| Compound | Space group | Functional | Remark | Highest-frequency Γ mode without LO–TO splitting [1/cm] |
|---|---|---|---|---|
| ordered Li0.5Na0.5Cl | I-42d, No. 122 | SevenNet-l3i5+D3(BJ) (machine-learned potential) | without LO-TO splitting | 382 |